Calculated properties

orthorhombic Ir4Zr3Ge2Si2 [Immm, #71]; r²SCAN; V/N 16.2 Å^3/atom
hexagonal GdHAt2 [P63/mmc, #194]; r²SCAN+rVV10; V/N 28.8 Å^3/atom
hexagonal Ta4SnSe8 [P63/mmc, #194]; r²SCAN; V/N 24.4 Å^3/atom
Ni6Zn2B [Fm-3m]; r²SCAN; V/N 10.7 Å^3/atom
monoclinic W2TeSe3 [Pm, #6]; r²SCAN+rVV10; V/N 22.9 Å^3/atom
tetragonal CoFeYP2 [I-4m2, #119]; r²SCAN; V/N 13.9 Å^3/atom
tetragonal Pd12TiY3 [P4/mmm, #123]; r²SCAN; V/N 16.6 Å^3/atom
Mn2AuS4 [Fd-3m]; r²SCAN; V/N 18.8 Å^3/atom